Simulation summary

- isolated Bi atom adsorbed at the B-type ledge of Cu(111) (triangular microfacet geometry): RPBE E_step − E_terrace (adatom at the lower step edge) -0.526 eV
- a single Pd adatom at an A step (with a square microfacet) of Ir(111): r2SCAN+rVV10 E_step − E_terrace (adatom at the lower step edge) -1.002 eV
- Mg monomer at an A step (square microfacet) on Rh(111): RPBE E_step − E_terrace (adatom at the lower step edge) -0.803 eV
- a single Ru adatom at a close-packed step of Pt(100): DFT-PBEsol E_step − E_terrace (adatom at the lower step edge) -0.282 eV
- Hf monomer at an A step (square microfacet) on Co(0001): r2SCAN+rVV10 E_step − E_terrace (adatom at the lower step edge) -0.676 eV
- Pt monomer at an A step (square microfacet) on Zr(0001): r2SCAN+rVV10 (remark: the slab's magnetism may be an artefact) E_step − E_terrace (adatom at the lower step edge) -0.693 eV
- Mn monomer at an A step (square microfacet) on Ru(0001): DFT-PBEsol E_step − E_terrace (adatom at the lower step edge) -1.006 eV
- Mn monomer at an A step (square microfacet) on Re(0001): r2SCAN+rVV10 (remark: functionals disagree on its spin) E_step − E_terrace (adatom at the lower step edge) -0.858 eV